monoclinic HfO2, substitutional Ca impurity at the Hf site adjacent to an interstitial Cu atom, charge +2, spin 1/2, about C1 symmetry, nucleus: O with 3 Hf at 2.12 to 2.16 Å and 1 O at 2.30 Å, 2.3 Å from the atom with the most spin | DD-PBE0 on HSE06 geometries | ¹⁷O hyperfine coupling (A_xx + A_yy + A_zz)/3 -56.1 MHz | anisotropic ¹⁷O hyperfine coupling constant b (A∥ = a + 2b) -69.3 MHz | quadrupolar coupling constant χ of oxygen-17 -7.05 MHz | N↑ − N↓ in the atom's Voronoi cell 0.429 electrons
monoclinic O2Zr [P21/c], substitutional Tc impurity at the Zr site, charge -3, spin 1, about C1 symmetry, nucleus: O with 2 Zr at 2.02 to 2.04 Å and 1 Tc at 2.03 Å, 2.03 Å from the atom with the most spin | HSE06 hybrid DFT (remark: this charge is never the stable one; the ground state is unsure) | ¹⁷O hyperfine coupling (A_xx + A_yy + A_zz)/3 -0.67 MHz | anisotropic ¹⁷O hyperfine coupling constant b (A∥ = a + 2b) -3.79 MHz | quadrupolar coupling constant χ of oxygen-17 -1.66 MHz | quadrupolar asymmetry parameter η_Q 0.67 | N↑ − N↓ in the atom's Voronoi cell 0.048 electrons | site-projected net spin of p character (PAW sphere) 0.023 electrons
α-Al2O3 [R-3c], La on Al's site next to Si on Al's site, charge 0, spin 1/2, about C1 symmetry, nucleus: O with 1 Si at 1.69 Å and 3 Al at 1.89 to 2.10 Å, 1.69 Å from the atom with the most spin | DD-PBE0 on HSE06 geometries (remark: this charge is never the stable one) | ¹⁷O hyperfine coupling (A_xx + A_yy + A_zz)/3 -49.9 MHz | anisotropic ¹⁷O hyperfine coupling constant b (A∥ = a + 2b) -5.34 MHz | N↑ − N↓ in the atom's Voronoi cell 0.032 electrons
HfO4Zr [Pc], substitutional Ga impurity at the Hf site adjacent to a substitutional Y impurity at the Zr site, polar orthorhombic phase, Hf and Zr in alternate (001) planes, charge -1, spin 1/2, about C1 symmetry, nucleus: O with 2 Hf at 2.03 to 2.23 Å and 1 Zr at 2.18 Å, 2.51 Å from the atom with the most spin | HSE06 hybrid DFT (remark: this charge is never the stable one) | ¹⁷O hyperfine coupling (A_xx + A_yy + A_zz)/3 -21.4 MHz | anisotropic ¹⁷O hyperfine coupling constant b (A∥ = a + 2b) -18.9 MHz | N↑ − N↓ in the atom's Voronoi cell 0.109 electrons | PAW-sphere s spin population of the atom 0.003 electrons | site-projected net spin of p character (PAW sphere) 0.098 electrons